Calculated properties

At the TASK on r²SCAN geometries level, selenium-doped c-BN (F-43m) (Se on 3.12% of N sites, 2.7×10²¹ Se atoms per cm³) (periodically repeated neutral dopants, lattice constants fixed at the undoped r2SCAN values, no SOC) (remark: not checked against measurements) shows a Fermi-surface band velocity as a fraction of the undoped band's, corrected for folding by the dopant superlattice of 0.99, a Fermi-surface spectral weight of the unfolded band of 83 %, a Se character of the band at the Fermi surface of 6.2 % and a contribution of the replaced host atom to the band at the Fermi surface before doping of 1.2 %.
According to RPBE//rev-vdW-DF2, MoF6(a) → MoF5(a) + F(a) on Si-terminated t-MoSi2(112) predosed to a coverage of 6.5 Cl atoms/nm² (lateral cell area: 1.24 nm²) (remark: the surface itself rearranges; the layer rearranges into a higher form than its reference, and a lower one may exist; may include a further rebuilding of the surface; the reactant is unbound in this method, so this means little) has a transition-state energy relative to the adsorbed reactant of 0.13 eV.
According to DD-PBE0 on HSE06 geometries, N_O–N_O in monoclinic zirconium(IV) oxide (charge +2, spin 1, on the O site with 3 Zr at a mean 2.09 Å and the O site with 3 Zr at a mean 2.09 Å, about C1 symmetry, nucleus: O with 3 Zr at 2.07 to 2.12 Å, 2.67 Å from the atom with the most spin) (remark: the ground state is unsure) has a Fermi contact hyperfine coupling a_iso of ¹⁷O of -3.95 MHz, an anisotropic ¹⁷O hyperfine coupling constant b (A∥ = a + 2b) of -2.03 MHz, an oxygen-17 quadrupole coupling constant (QCC) of -0.90 MHz and a spin-up minus spin-down electron count in the atom's Voronoi cell of 0.023 electrons.
According to G0W0@ωB97X-D3(BJ)//ωB97X-D3(BJ), gaseous InCl3(NMe3) (name: trichloro(trimethylamine)indium) (remark: not checked against measurements) has a binding energy of occupied level 8, counted from the highest, with levels of like energy grouped of 14.6 eV, a binding energy of occupied level 9, counted from the highest, with levels of like energy grouped of 15.5 eV, a binding energy of occupied level 10, counted from the highest, with levels of like energy grouped of 17.4 eV, a binding energy of occupied level 11, counted from the highest, with levels of like energy grouped of 18.0 eV, a binding energy of occupied level 12, counted from the highest, with levels of like energy grouped of 21.2 eV and a binding energy of occupied level 13, counted from the highest, with levels of like energy grouped of 23.6 eV.
At the HSE06 on r²SCAN geometries level, an H atom (neighbours Zn at 1.67 Å (which has 3 O), In at 1.97 Å (6 O); nearest O at 2.64 and 2.68 Å) at interstitial H (charge -1; as H on metal; nearest metals Zn at 1.7 Å, In at 2.0 Å, Zn at 2.8 Å, In at 3.3 Å and Zn at 3.4 Å) in amorphous In-Ga-Zn-O (In:Ga:Zn = 1:1:4) (remark: such values missed their lab check, which had only other elements; a learned potential made the glass; usually not the lowest form at this charge) shows a ²H quadrupole coupling constant C_Q of 0.067 MHz and a quadrupolar asymmetry of 0.15.
At the harmonic transition-state theory on r²SCAN+rVV10//rev-vdW-DF2 level, HCOOH* → HCOO* + H* on Cp-precovered Ru(10-15) (1.8 Cp/nm²) (lateral cell area: 1.69 nm²) (remark: the same calculation in rev-vdW-DF2 missed its lab check on clean surfaces' barriers) shows a log10 of the rate constant of the forward reaction in s⁻¹ at 200 °C of 11.3, a log10 of the rate constant of the forward reaction in s⁻¹ at 300 °C of 11.8, a log10 of the rate constant of the forward reaction in s⁻¹ at 400 °C of 12.1 and a log10 of the site-normalized backward rate constant in s⁻¹ at unit coverages, 300 °C of -3.5.
At the hybrid DFT (HSE06) level, a Rh_Ge center in tetragonal germanium(IV) oxide (μ_tot(q = +1) = 2 μB, μ_tot(q = 0) = 1 μB) (remark: such barriers missed their lab check, and real ones can be far lower) shows a classical barrier for electron capture at charge state +1 (configuration-coordinate diagram) of 1.96 eV, a Marcus barrier height for electron trapping at the defect with charge +1 of 2.11 eV, a hole capture barrier E_b (classical, CCD, initial charge state q = 0) of 0.00 eV and a hole capture barrier from Marcus theory (initial charge state 0) of 0.00 eV.
At the DFT (r2SCAN) level, In_Hf–S_O in monoclinic hafnium(IV) oxide (q = +3, 4-fold coordinated O site, host O–Hf bond lengths 2.14–2.25 Å) (remark: such values missed their lab check) shows an O 1s XPS binding energy shift from the pristine host (initial-state approximation, one atom 2.1 Å away from the defect center) of 0.64 eV, an initial-state O 1s core-level binding energy shift relative to pristine bulk for an atom 2.2 Å from the defect center (3rd highest value among 3 inequivalent site types at that distance) of 0.58 eV, an initial-state O 1s core-level shift (ΔBE) from pristine bulk for one atom in the shell 2.2 Å from the defect center, ranked 2nd of the shell's 3 site classes by decreasing value of 2.58 eV, an oxygen 1s initial-state core-level shift (CLS) in binding energy with respect to the pristine crystal, for the one atom with the highest value among 3 inequivalent types 2.2 Å from the center of the defect of 2.75 eV, an initial-state O 1s core-level binding-energy shift relative to the perfect crystal (single atom 2.7 Å from the defect center, lower value of the 2 inequivalent sites at that distance) of 0.13 eV and an O 1s BE shift vs. defect-free bulk in the initial-state approximation (single atom 2.7 Å from the defect centre, higher-valued of 2 environments at this distance) of 0.31 eV.
At the ωB97M-V/SMD//B3LYP-D4 level, the reaction in which H3PO4 cleaves the B–O bond of the borosilicate glass model fragment B(OH)2-OSi(OH)3 in an aqueous medium (with 4 extra explicit water molecules and 1 M etchant, via an associative route) (remark: this method missed its lab check) shows an electronic energy of the product complex relative to the isolated reactants of -36.9 kJ mol⁻¹.
At the DFT (r2SCAN) level, Pt on Al's site in α-Al2O3 in R-3c (net spin 1 μB at charge 0 and 2 μB at charge -1) (remark: from an extrapolated curve; such barriers missed their lab check, and real ones can be far lower) shows a hole capture barrier E_b (classical, CCD, initial charge state q = -1) of 1.25 eV.
At the ωB97X-D3(BJ) level, the gas-phase silylation reaction TaBr5 + Si2Cl6 → Ta(SiCl3)Br4 + SiBrCl3 (remark: an atom bridges the metal and another atom in the product) shows a new Ta–Si bond length in the first product of 2.57 Å, a Mayer's bond order for the new tantalum-silicon bond in the first-listed product of 0.86 and a net atomic charge of Ta in the first product by Hirshfeld partitioning of 0.38 e.
According to optB88-vdW//rev-vdW-DF2, H2O* → OH* + H* on Cp-precovered Mo(321) (2.4 Cp/nm²) (lateral cell area: 1.67 nm²) (remark: the same calculation in rev-vdW-DF2 missed its lab check on clean surfaces' barriers; the layer has a lower arrangement that the search missed; the clean surface's cell may differ in width) has a change in apparent activation energy relative to the clean surface, both measured from the gas phase of 0.25 eV.
According to r²SCAN+rVV10, polar orthorhombic (Pca21) HfO2 with Lu on 6.25% of the cation sites and compensating vacancies on 1.56% of the O sites ((001) film at -2% biaxial strain, one quasi-random Hf30Lu2O63 cell, uniform polarization reversal with oxygen crossing the cation planes, through Pbcm) (remark: this method missed its lab check; real films switch at far lower fields) has a homogeneous-switching coercive field from the path's steepest slope, forward of 21.0 MV/cm and an intrinsic coercive field from the maximum slope of the switching path, backward of 20.5 MV/cm.
At the PBEsol on rescaled r²SCAN geometries level, one S atom captured by the Si monovacancy in titanium disilicide in Cmcm, no. 63 (lowest-energy Si site, S coordinated by 8 Si and 4 Ti) (remark: not checked against measurements; includes the vacancy's move to another kind of site) shows an interstitial S–vacancy binding energy without zero-point correction (positive = attractive) of 4.82 eV and a zero-point-corrected vacancy binding energy E_bind of interstitial S (ZPE from r2SCAN, positive when binding is favorable) of 4.85 eV.
At the r²SCAN+rVV10 with PBEsol's Born charges and ε∞ level, RP-phase Sr5Ti4O13 co-doped with 1 K at the Sr site and 1 Ta at the Ti site per 2 f.u. (lowest-energy configuration found, zero stress, SG C2, ideal RP axes a ≤ b, single-domain, 0 K, strain held fixed) (remark: this method missed its lab check; the cell is polar, so this may be a frozen ferroelectric's response) shows a Tr(ε_static)/3 of 118, an a-axis static dielectric constant of 160, a static permittivity in the b direction of 164 and a static dielectric constant along c of 28.8.
According to DFT (r2SCAN), Rh on Zr's site in ZrN in Fm-3m (remark: not checked against measurements) has a Rh impurity formation energy, referenced to bulk Rh and bulk Zr of 4.24 eV.
According to DFT (r2SCAN), an O atom (bonded to 3 In; to 4 In without the defect; 3.34 Å from the defect) at interstitial H (charge -1; as a hydroxyl; nearest metals Zn at 2.4 Å, In at 2.6 Å, In at 2.9 Å, In at 3.0 Å and In at 3.0 Å) in amorphous In-Zn oxide (In:Zn = 5:1) (remark: such values missed their lab check; a learned potential made the glass; the structure isn't a minimum in HSE06; it may ionize in a larger cell; metals trap two of the electrons, and in HSE06 such forms are almost never as stable as charge +1; includes a lasting rearrangement of the glass) has a nuclear quadrupole coupling constant C_Q of ¹⁷O of 2.61 MHz and a quadrupolar asymmetry of 0.61.
According to r²SCAN+rVV10, an individual titanium atom adsorbed on the (111) surface of aluminum under an equibiaxial compressive strain of 3% (remark: not checked against measurements; functionals disagree on its spin) has a lowest hopping diffusion barrier of 0.074 eV.
According to harmonic transition-state theory on RPBE//rev-vdW-DF2, the decomposition of surface-bound CH3CH2I to surface-bound CH3CHI and H on Ir(111) with 11.6 coadsorbed F atoms per nm² (lateral cell area: 1.03 nm²) has a log10 of the rate constant of the forward reaction in s⁻¹ at 200 °C of -0.5, a log10 of the rate constant of the forward reaction in s⁻¹ at 300 °C of 1.7, a log10 of the rate constant of the forward reaction in s⁻¹ at 400 °C of 3.2 and a log10 of the site-normalized backward rate constant in s⁻¹ at unit coverages, 300 °C of 7.2.
At the hybrid DFT (HSE06) level, a Cr_Ce center in cubic ceric oxide (remark: a charge may not be stable; less sure for a partly filled d or f shell; r2SCAN misplaces the host's 4f levels; the host's gap may be too narrow; this method missed its lab check) shows a (2+/0) charge transition level above the VBM of 1.79 eV and a (2+/0) charge transition level below the CBM of 1.84 eV.
According to RPBE, an O adatom on Mg(0001) (remark: the same calculation in r2SCAN+rVV10 missed its lab check on barriers) has a lowest hopping diffusion barrier of 0.758 eV.
At the DFT (r2SCAN) level, an O atom (bonded to 2 In and 2 Zn; 3.14 Å from the defect) at interstitial H (charge -1; as H on metal; nearest metals In at 1.9 Å, In at 2.0 Å, Zn at 2.8 Å, In at 2.9 Å and Zn at 3.1 Å) in a-In-Zn-O (cation ratio In:Zn = 1:2) (remark: such values missed their lab check; a learned potential made the glass; usually not the lowest form at this charge) shows a nuclear quadrupole coupling constant C_Q of ¹⁷O of 3.62 MHz and a quadrupolar asymmetry of 0.27.
At the harmonic transition-state theory on r²SCAN+rVV10//rev-vdW-DF2 level, the reaction Ni(cyclo[C(CHCH3)CHCHCHCH])* → Ni* + cyclo[C(CHCH3)CHCHCHCH]* on Ni/Si-terminated NiSi(010) (axes b < a < c) (remark: the same calculation in rev-vdW-DF2 missed its lab check on barriers; a bond is so stretched that an adsorbate may be little more than its pieces; the barrier may be far too high, as the path may not begin at the reactant's lowest pose; the path may not begin at the reactant's pose) shows a log10 of the rate constant of the forward reaction in s⁻¹ at 200 °C of 1.6, a log10 of the rate constant of the forward reaction in s⁻¹ at 300 °C of 3.5 and a log10 of the rate constant of the forward reaction in s⁻¹ at 400 °C of 4.9.
According to r²SCAN with a full core hole, an O atom (neighbours Zn at 1.93 Å (which has 4 O), Zn at 2.05 Å (5 O), Zn at 2.05 Å (6 O), In at 2.12 Å (6 O)) in a-In-Zn-O (cation ratio In:Zn = 1:1) (pristine, quenched model 6, 1 eV broadening, energies calibrated against the measured ZnO peak) (remark: not checked against measurements; a learned potential made the glass) has a peak absorption cross section at the oxygen K edge (1st peak out of 2) of 1.17 Mb and a σ_peak (O K-edge, 2nd of 2 peaks) of 0.87 Mb.